According to ωB97M-V/SMD//B3LYP-D4 with no outer waters, NbOF3(OH)(H2O)⁻ (aq) (distorted octahedral coordination, spin singlet) has a minimum Nb–F Wiberg bond order of 0.57, a greatest Wiberg index W(Nb–F) of 0.59, a Nb–oxo Wiberg bond index of 1.77, a WBO(Nb–OH) of 0.80 and a Wiberg bond index between niobium and the aqua ligand of 0.15.